DFT results

With rev-vdW-DF2, we obtain for the sublimation Zn3(C5H12N3)3(Et)3(s) → Zn3(C5H12N3)3(Et)3(g) (C5H12N3 has SMILES CN(C)C(=[N-])N(C)C) (2 formula units per primitive cell of the P-1 molecular crystal) (remark: this method missed its lab check on differences between like compounds; this functional's sublimation energies depend on the pseudopotentials) a ΔE_sub (static, no vibrations) of 172.8 kJ/mol, a Δ_subH at 298 K (approximated by static Δ_subE − 2RT) of 167.9 kJ/mol, a crystal dissociation energy into unrelaxed monomers of 187.5 kJ/mol and a molecular relaxation energy (gas-phase minimum minus isolated molecule at its crystal geometry) of -14.6 kJ/mol.
With r2SCAN+rVV10//rev-vdW-DF2, we obtain for solid Al(C5Me5)2H (molecular solid, Pbca (No. 61), 8 formula units per unit cell) (remark: the same calculation in rev-vdW-DF2 missed its lab check on differences between like compounds) a ΔE_sub (static, no vibrations) of 117.6 kJ/mol and a Δ_subH at 298 K (approximated by static Δ_subE − 2RT) of 112.6 kJ/mol.
Calculations on solid Al(C8H7F3NO2)3 (C8H7F3NO2 has SMILES Cc1nc(C=C([O-])C(F)(F)F)oc1C) (molecular crystal, space group Pbca, 8 formula units per primitive cell) with PBE0-D4//rev-vdW-DF2 (remark: the same calculation in rev-vdW-DF2 missed its lab check on differences between like compounds) yield a ΔE_sub (static, no vibrations) of 135.9 kJ/mol, a Δ_subH at 298 K (approximated by static Δ_subE − 2RT) of 130.9 kJ/mol and a DFT-D4 dispersion term in the electronic sublimation energy of 146.4 kJ/mol.
Calculations on the sublimation Hf2(C7H17N2O)2(OiPr)6(s) → Hf2(C7H17N2O)2(OiPr)6(g) (C7H17N2O has SMILES CN(C)CC([O-])CN(C)C) (hypothetical molecular solid isotypic with the zirconium analogue, ordered approximant of a disordered crystal, C2/c, Z(primitive) = 4) with r2SCAN+rVV10//rev-vdW-DF2 (remark: the same calculation in rev-vdW-DF2 missed its lab check on differences between like compounds) yield a ΔE_sub (static, no vibrations) of 199.5 kJ/mol and a Δ_subH at 298 K (approximated by static Δ_subE − 2RT) of 194.5 kJ/mol.
Calculations on the sublimation 2 Zn(C4H7)2(s) → Zn2C16H28(g) (C4H7 has SMILES [CH-]=C(C)C) (chain structure, space group P21, 16 formula units per primitive cell) with PBE0-D4//rev-vdW-DF2 (remark: the same calculation in rev-vdW-DF2 missed its lab check on differences between like compounds) yield a ΔE_sub (static, no vibrations) of 140.9 kJ/mol and a Δ_subH at 298 K (approximated by static Δ_subE − 2RT) of 135.9 kJ/mol.
With rev-vdW-DF2, we obtain for the sublimation Hf2(C8H14NO2)2(OiPr)6(s) → Hf2(C8H14NO2)2(OiPr)6(g) (C8H14NO2 has SMILES COCCN=C(C)C=C(C)[O-]) (molecular crystal, space group P-1, 1 formula unit per primitive cell, hypothetical packing copied from the Zr analogue) (remark: this method missed its lab check on differences between like compounds; this functional's sublimation energies depend on the pseudopotentials) a ΔE_sub (static, no vibrations) of 196.9 kJ/mol, a sublimation enthalpy ΔH_sub at 298 K of 194.2 kJ/mol, a crystal dissociation energy into unrelaxed monomers of 221.3 kJ/mol and a molecular relaxation energy (gas-phase minimum minus isolated molecule at its crystal geometry) of -24.4 kJ/mol.
With PBE0-D4//rev-vdW-DF2, we obtain for solid Mn(C5H5)(C3H2F2)(CO)2 (C3H2F2 has SMILES C=C=C(F)F) (2 formula units per primitive cell of the P-1 molecular crystal) (remark: the same calculation in rev-vdW-DF2 missed its lab check on differences between like compounds) a ΔE_sub (static, no vibrations) of 80.0 kJ/mol, a sublimation enthalpy ΔH_sub at 298 K of 74.9 kJ/mol and a DFT-D4 dispersion term in the electronic sublimation energy of 80.6 kJ/mol.
With r2SCAN+rVV10//rev-vdW-DF2, we obtain for the sublimation 1/2 In2(CH2SiMe3)4(dmae)2(s) → InC12H32NOSi2(g) (CH2SiMe3 has SMILES C[Si](C)(C)[CH2-]) (2 formula units per primitive cell of the C2/c molecular crystal) (remark: the same calculation in rev-vdW-DF2 missed its lab check on differences between like compounds) a ΔE_sub (static, no vibrations) of 161.0 kJ/mol and a Δ_subH at 298 K (approximated by static Δ_subE − 2RT) of 156.1 kJ/mol.
With r2SCAN-D4//rev-vdW-DF2, we obtain for the sublimation 1/4 Cu4(C6H14PSe2)4(s) → CuC6H14PSe2(g) (C6H14PSe2 has SMILES CC(C)P(=[Se])([Se-])C(C)C) (4 formula units per primitive cell of the P21/c molecular crystal) (remark: the same calculation in rev-vdW-DF2 missed its lab check on differences between like compounds) a ΔE_sub (static, no vibrations) of 213.5 kJ/mol and a Δ_subH at 298 K (approximated by static Δ_subE − 2RT) of 208.5 kJ/mol.
Calculations on the sublimation Na4(C8H6F6NO)4(s) → Na4(C8H6F6NO)4(g) (C8H6F6NO has SMILES C=CCN=C(C=C([O-])C(F)(F)F)C(F)(F)F) (molecular solid with P21/c symmetry, 4-formula-unit primitive cell, idealized ordered version of a disordered crystal) with r2SCAN-D4//rev-vdW-DF2 (remark: the same calculation in rev-vdW-DF2 missed its lab check on differences between like compounds) yield a ΔE_sub (static, no vibrations) of 164.8 kJ/mol, a Δ_subH at 298 K (approximated by static Δ_subE − 2RT) of 159.9 kJ/mol and a DFT-D4 dispersion term in the electronic sublimation energy of 114.2 kJ/mol.
With r2SCAN+rVV10//rev-vdW-DF2, we obtain for solid Ga(C13H25N2)(Me)2 (C13H25N2 has SMILES CC(=CC(C)=NC(C)(C)C)[N-]C(C)(C)C) (molecular crystal, space group Fdd2, 2 formula units per primitive cell, hypothetical packing copied from the Al analogue) (remark: the same calculation in rev-vdW-DF2 missed its lab check on differences between like compounds) a ΔE_sub (static, no vibrations) of 116.3 kJ/mol and a Δ_subH at 298 K (approximated by static Δ_subE − 2RT) of 111.3 kJ/mol.
Calculations on the sublimation In2(C4H11OSi)2(CH2SiMe3)4(s) → In2(C4H11OSi)2(CH2SiMe3)4(g) (C4H11OSi has SMILES C[Si](C)(C)C[O-], CH2SiMe3 has SMILES C[Si](C)(C)[CH2-]) (molecular solid, space group: P-1, formula units per primitive cell: 2, packing: hypothetical, from the Ga analog) with PBE0-D4//rev-vdW-DF2 (remark: the same calculation in rev-vdW-DF2 missed its lab check on differences between like compounds) yield a ΔE_sub (static, no vibrations) of 148.0 kJ/mol, a sublimation enthalpy ΔH_sub at 298 K of 144.3 kJ/mol and a DFT-D4 dispersion term in the electronic sublimation energy of 187.3 kJ/mol.